Compound; Space group; System; Theory; Remark; Result
tetragonal Nb6AlBi; #123; -; DFT (r2SCAN); -; "density 8.32 g/cm³; energy above competing phases 74 meV/atom; cohesive energy 5.64 eV/atom; states at Fermi level 0.66 per eV per atom"
monoclinic RbNaCa2I6; #12; -; r2SCAN+rVV10; -; formation energy -1.73 eV per atom
tetragonal Ru2ZrAl; #123; -; DFT (r2SCAN); -; formation energy -0.74 eV per atom
Y2Si2O7; Pnma; (100) surface; DFT (r2SCAN); -; surface energy 1.07 J/m²
trigonal Rb6K12Tm5IrV12O48; #162; -; hybrid DFT (HSE06); 4f levels left out; theoretical band gap 3.24 eV
monoclinic Cu2SiSe3; #9; -; DFT (r2SCAN); -; bulk modulus 72 GPa
monoclinic SmEr3S6 (30-1) surface; #11; -; DFT (r2SCAN); 4f levels left out; ionization energy 6.36 eV
orthorhombic SiAs2O5; #36; -; DFT (r2SCAN); -; "density 3.35 g/cm³; energy above competing phases 45 meV/atom; cohesive energy 4.96 eV/atom"